First-principles data

r2SCAN with HSE06 band edges gives O vacancy in Cd3O2S in Cc (site 4a at 0.41 0.26 0.64, in the growth that favours it most) (remark: further charges may be stable) a formation energy with the Fermi level at midgap of -0.83 eV.

HSE06 with a spin-orbit shift gives WS2/BiTeCl bilayer (remark: unreliable, as it has next to no gap) a calculated band gap of the bottom layer of 1.337 eV and a calculated band gap of the top layer of 2.044 eV.

r²SCAN gives V2Te3 in P-1, triclinic an elastic anisotropy index Aᵁ of 0.28.

r²SCAN predicts that the neutral tin vacancy in rutile tin dioxide in P4_2/mnm, tetragonal (Sn-rich) has an E_f of 12.45 eV.

r²SCAN gives ZrTi3Fe4 in P4/mmm, tetragonal a mean spins by Hirshfeld partitioning (Fe) of 1.70 μB.

r2SCAN+SOC predicts that free carriers (electrons) in tetragonal magnesium orthotitanate (remark: The electrons are so heavy that they may hop rather than move in bands, which the calculation assumes) has a peak τ-scaled power factor σS²/τ at 900 K of 15 ×10¹⁰ W/(m K² s).

HSE06+SOC predicts that holes in NaZn(SO4)F in C2/c has a Seebeck coefficient at 300 K and a carrier concentration of 1e+18 cm⁻³ of 690 μV/K, a Seebeck coefficient at 300 K and a carrier concentration of 1e+19 cm⁻³ of 492 μV/K, a Seebeck coefficient at 300 K and a carrier concentration of 1e+20 cm⁻³ of 297 μV/K and a Seebeck coefficient at 300 K and a carrier concentration of 1e+21 cm⁻³ of 128 μV/K.

r²SCAN gives neptunium nitride in Fm-3m, cubic a Np 6d contribution to N(E_F) in states per eV per Np atom of 0.26, a Np 5f contribution to N(E_F) in states per eV per Np atom of 0.90 and a N 2p contribution to N(E_F) in states per eV per N atom of 0.043.

r²SCAN gives CaMg2(PO4)2 in P-3, trigonal (at 300 K) a lattice component of thermal conductivity (κ_l) of 3.4 W/(m·K), a lattice thermal conductivity without isotope scattering of 3.4 W/(m·K), a lattice thermal conductivity κ_L for 100 nm grains of 2.8 W/(m·K), a phononic thermal diffusivity of 1.7 mm²/s and a heat-capacity-weighted anharmonic phonon linewidth as a percentage of frequency of 2.3.

r2SCAN+U gives TlFeIrO6 in P312, trigonal an abs(C_Q) for Ir of 59.4 MHz and a highest ν_NQR(Ir) of 32.3 MHz.

r²SCAN predicts that wurtz-kesterite Li2ZnSnS4 has a single-axis rms displacement u_rms (Li, 298 K) of 0.143 Å, a single-axis rms displacement u_rms (Zn, 298 K) of 0.116 Å, a single-axis rms displacement u_rms (Sn, 298 K) of 0.100 Å and a single-axis rms displacement u_rms (S, 298 K) of 0.111 Å.

r²SCAN predicts that MgZr2Ga in P4/mmm, tetragonal has an interstitial electron count per f.u. of 0.06.

r²SCAN predicts that BaAg6Sb2 in P4/mmm, tetragonal has a visible transmittance T_vis at a film thickness of 10 nm of 34 %.

HSE gives interstitial Ge in chalcopyrite ZnGeAs2 in I-42d a (2+/0) level relative to the valence band maximum of 0.72 eV and a (2+/0) level's depth below the conduction band minimum of 0.32 eV.

r2SCAN+SOC gives p-type transport in Sb4O5Cl2 in P2_1/c, monoclinic a peak τ-scaled power factor σS²/τ at 300 K of 8.4 ×10¹⁰ W/(m K² s), a peak τ-scaled power factor σS²/τ at 600 K of 19 ×10¹⁰ W/(m K² s) and a peak τ-scaled power factor σS²/τ at 900 K of 30 ×10¹⁰ W/(m K² s).

r2SCAN+SOC predicts that Ca2CrH6 in Fm-3m, cubic has a Cr orbital magnetic moment (spin quantization axis along c) of -0.001 μB and an orbital moment of Cr for a-axis magnetisation of 0.004 μB.